Simulation summary

compound  space group  case  theory  binding energy of the lowest singlet exciton by the Bethe-Salpeter equation [eV]  height of the first bright exciton above the lowest singlet [meV]  total oscillator strength of the first bright exciton [per nm³]  best-polarised oscillator strength of the first bright exciton [per nm³]  height of the lowest singlet exciton above the lowest triplet [meV]
BrF8N  Cm  gap: G0W0  the Bethe-Salpeter equation (on r2SCAN's bands)  3.431  0.000  0.16  0.5  773.9